Compound	System	Theory	Remark	ICOHP(H-Si), mean for added H bonded to 1 Si [eV]	Mean hydrogen–silicon bond order (ICOBI) for added hydrogen bound to 1 Si
H-passivated Si(111) slab, one H per top Si atom, with 1.7 H per square nanometre adsorbed on it	surface area of 1.15 nm² per cell	r2SCAN+rVV10	a rebuilt layer, which a real surface needn't reach; from a provisional projection	-6.06	0.90
Si₀.₅Ge₀.₅(100)(2×1) with one H on each dimer atom and 4.9 HF per nm² adsorbed onto it	surface area of 1.23 nm² per cell	r2SCAN+rVV10	a rebuilt layer, which a real surface needn't reach; from a provisional projection; one random arrangement of the alloy	-6.11	0.93